Computed values

crystal; symmetry; system; functional; remark; result
BaLi2Mg2Si2; No. 166; Au_Li defect, 1 of 14 replaced; hybrid DFT (HSE06); -; substitution energy -0.31 eV
Ag6Sn5; No. 12; V_Ag[0] defect (12-fold site), periodic cell with 33 atoms; TM; -; average DOS within approximately ±0.4 eV of the Fermi level 0.370 states/eV per atom
KRbSe5; No. 8; (0 1 0) surface plane, 16.8 Å thick; hybrid DFT (HSE06); doubtful: the cells may differ in a second way, such as a distortion that only some of them made, so their differences needn't come from the stated change; electron affinity χ 3.01 eV
AuSr2; No. 58; V_Au[0] defect, periodic cell with 24 atoms; hybrid DFT (HSE06); -; average DOS within approximately ±0.4 eV of the Fermi level 0.605 states/eV per atom
Pd2Co2Ni2Si2Ge; Pm; -; SevenNet-0 (machine-learned potential); -; bulk modulus B0 187 GPa
vanadium aluminum carbide MAX phase; -; Si_V defect, 1 of 16 replaced; DFT (r2SCAN); -; "cell length a 2.881 Å; unit cell dimension c 13.14 Å; ⟨d⟩ from the doped site to its 3 NNs 1.956 Å; relative change in mean atomic volume -0.090 %"
Cr4BC; I422; -; r²SCAN-L; -; V/N 9.0 A^3/atom
Hg6MgTe7; No. 8; -; hybrid DFT (HSE06); -; calculated gap between the highest occupied and lowest unoccupied levels 0.147 eV